We ran r2SCAN on Hg2Cd3S4Se (space group R3m) and found that its crystallographic density Dx is 5.966 g/cm3, its ⟨dNN⟩ is 2.564 Å, its lattice parameter along the a axis is 4.208 Å, its unit-cell edge length c is 51.48 Å and its mean distance between the cadmium site and the 4 closest atoms is 2.565 Å.
We ran r2SCAN on AuPbAsO4 (space group P-1) and found that its crystallographic density Dx is 7.892 g/cm3, its ⟨dNN⟩ is 1.842 Å, its lattice parameter along the a axis is 4.880 Å, its length of lattice vector b is 5.875 Å, its unit-cell edge length c is 8.557 Å and its mean distance between the gold site and the 2 closest atoms is 2.035 Å.
When nickel mononitride (NiN) (space group F-43m, #216) is calculated with r2SCAN, the crystallographic density Dx is 6.164 g/cm3, the ⟨dNN⟩ is 1.853 Å, the lattice parameter along the a axis is 4.279 Å and the mean distance between the nickel site and the 4 closest atoms is 1.853 Å.
When Hg3Pt2Sr (space group P6/mmm, #191) is calculated with PBEsol, the crystallographic density Dx is 13.58 g/cm3, the ⟨dNN⟩ is 2.876 Å, the lattice parameter along the a axis is 5.915 Å, the unit-cell edge length c is 4.357 Å and the mean distance between the mercury site and the 8 closest atoms is 2.863 Å.
We ran r2SCAN on LaNaO4Zr (space group P4/nmm, #129) and found that its crystallographic density Dx is 4.997 g/cm3, its ⟨dNN⟩ is 2.112 Å, its lattice parameter along the a axis is 3.920 Å and its mean distance between the zirconium site and the 5 closest atoms is 2.026 Å.
When P6SiSn5 (space group Cm, #8) is calculated with r²SCAN+D3(BJ), the crystallographic density Dx is 4.385 g/cm3, the ⟨dNN⟩ is 2.438 Å, the lattice parameter along the a axis is 6.663 Å, the length of lattice vector b is 11.54 Å, the unit-cell edge length c is 8.258 Å and the β (conventional cell) is 105.6 degrees.
We ran r2SCAN on Al2As2Ga3P3 (space group Imm2, #44) and found that its crystallographic density Dx is 3.941 g/cm3, its ⟨dNN⟩ is 2.390 Å, its lattice parameter along the a axis is 3.923 Å, its length of lattice vector b is 3.923 Å, its unit-cell edge length c is 27.70 Å and its mean distance between the gallium site and the 4 closest atoms is 2.406 Å.
We ran PBEsol on Au2CsF8Na (space group Imm2, #44) and found that its crystallographic density Dx is 5.600 g/cm3, its ⟨dNN⟩ is 2.050 Å, its lattice parameter along the a axis is 5.565 Å, its length of lattice vector b is 6.333 Å, its unit-cell edge length c is 11.81 Å and its mean distance between the sodium site and the 12 closest atoms is 3.061 Å.
We ran HSE06 on O4SnZr (space group I4_1md, #109) and found that its crystallographic density Dx is 6.102 g/cm3, its ⟨dNN⟩ is 2.067 Å, its lattice parameter along the a axis is 6.795 Å, its unit-cell edge length c is 6.457 Å and its mean distance between the tin site and the 6 closest atoms is 2.070 Å.
When CaIn2Sb (space group C2/m) is calculated with r2SCAN, the crystallographic density Dx is 6.019 g/cm3, the ⟨dNN⟩ is 3.229 Å and the mean bond length at the Sb site for 12-fold coordination is 3.376 Å.
We ran rVV10 on SSn3Te5 (space group R3, #146) and found that its crystallographic density Dx is 6.061 g/cm3, its ⟨dNN⟩ is 2.924 Å, its lattice parameter along the a axis is 7.526 Å, its unit-cell edge length c is 17.20 Å and its mean bond length at the Te site for 3-fold coordination is 3.123 Å.
We ran r2SCAN on InNaSeTe (space group R3m, #160) and found that its crystallographic density Dx is 4.085 g/cm3, its ⟨dNN⟩ is 2.648 Å, its lattice parameter along the a axis is 4.548 Å, its unit-cell edge length c is 23.45 Å and its mean distance between the sodium site and the 3 closest atoms is 2.746 Å.
We ran r2SCAN on TiNb3Co4Ni2Al2 (space group Cm) and found that its crystallographic density Dx is 7.768 g/cm3, its ⟨dNN⟩ is 2.466 Å, its lattice parameter along the a axis is 8.454 Å, its length of lattice vector b is 5.501 Å, its unit-cell edge length c is 7.066 Å and its β (conventional cell) is 107.3 degrees.
When CPTa4 (space group C2/m, #12) is calculated with r2SCAN, the crystallographic density Dx is 13.69 g/cm3, the ⟨dNN⟩ is 2.268 Å, the lattice parameter along the a axis is 11.46 Å, the length of lattice vector b is 3.247 Å, the unit-cell edge length c is 5.720 Å and the β (conventional cell) is 119.1 degrees.
When Cl5GaNa4 (space group C2/m, #12) is calculated with r2SCAN, the crystallographic density Dx is 2.422 g/cm3, the ⟨dNN⟩ is 2.811 Å, the lattice parameter along the a axis is 13.43 Å, the length of lattice vector b is 4.009 Å, the unit-cell edge length c is 9.946 Å and the β (conventional cell) is 119.8 degrees.
When CHfNTa (space group R3m, #160) is calculated with r2SCAN, the crystallographic density Dx is 14.00 g/cm3, the ⟨dNN⟩ is 2.228 Å, the lattice parameter along the a axis is 3.179 Å, the unit-cell edge length c is 15.68 Å and the mean distance between the hafnium site and the 6 closest atoms is 2.273 Å.
When AgMgNiSc (space group F-43m, #216) is calculated with r2SCAN, the crystallographic density Dx is 5.826 g/cm3, the ⟨dNN⟩ is 2.795 Å, the lattice parameter along the a axis is 6.454 Å and the mean distance between the silver site and the 8 closest atoms is 2.795 Å.
When cuprous selenide (Cu2Se) (space group P4_32_12, #96) is calculated with PBEsol, the crystallographic density Dx is 7.233 g/cm3, the ⟨dNN⟩ is 2.369 Å, the lattice parameter along the a axis is 4.259 Å, the unit-cell edge length c is 10.43 Å and the mean distance between the selenium site and the 6 closest atoms is 2.413 Å. Measurements on Cu2Se (α, Fm-3m) find a density of 7.1 g/cm³.
When GeMgNa2Te4 (space group I-4, #82) is calculated with PBEsol, the crystallographic density Dx is 4.046 g/cm3, the ⟨dNN⟩ is 2.758 Å, the lattice parameter along the a axis is 7.487 Å, the unit-cell edge length c is 9.567 Å and the mean distance between the sodium site and the 4 closest atoms is 3.187 Å.
When K4SSe (space group P4/mmm, #123) is calculated with r2SCAN, the crystallographic density Dx is 2.067 g/cm3, the ⟨dNN⟩ is 3.247 Å, the lattice parameter along the a axis is 5.333 Å, the unit-cell edge length c is 7.553 Å and the mean distance between the potassium site and the 10 closest atoms is 3.571 Å.
When Ge3Pd3Ti2V (space group Amm2, #38) is calculated with r2SCAN (remark: not the ground state; doubtful), the crystallographic density Dx is 8.276 g/cm3, the ⟨dNN⟩ is 2.536 Å, the lattice parameter along the a axis is 3.712 Å, the length of lattice vector b is 11.30 Å, the unit-cell edge length c is 6.539 Å and the mean distance between the vanadium site and the 11 closest atoms is 2.834 Å.
When Sr2AuAs (space group Fm-3m) is calculated with r2SCAN, the crystallographic density Dx is 6.725 g/cm3, the ⟨dNN⟩ is 3.297 Å, the lattice parameter along the a axis is 7.615 Å and the mean distance between the arsenic site and the 8 closest atoms is 3.297 Å.
When MgHg6Se6Te (space group R3m) is calculated with r2SCAN, the crystallographic density Dx is 7.222 g/cm3, the ⟨dNN⟩ is 2.666 Å, the lattice parameter along the a axis is 4.403 Å, the unit-cell edge length c is 75.15 Å and the mean distance between the mercury site and the 4 closest atoms is 2.692 Å.
When Co2La2O3S2 (space group I4/mmm, #139) is calculated with r2SCAN (remark: not the ground state), the crystallographic density Dx is 5.914 g/cm3, the ⟨dNN⟩ is 2.286 Å, the lattice parameter along the a axis is 3.983 Å, the unit-cell edge length c is 17.98 Å and the mean distance between the cobalt site and the 2 closest atoms is 1.991 Å.